Calculated properties

According to r²SCAN+rVV10, a neutral As atom on Ge's site in chlorine-covered germanium (110) surface (1.36 nm² cell) (remark: includes the strain of a crowded layer) has an average As–host bond length in the topmost atomic layer of 2.52 Å, an avg. As-host bond length (As in atomic layer 2) of 2.47 Å, a fourth-layer mean As–host bond length of 2.52 Å, an average bond length between an As atom in the sixth atomic layer and its host neighbors of 2.51 Å and an average length of the As–host bonds at a top-layer site lacking its Cl of 2.44 Å.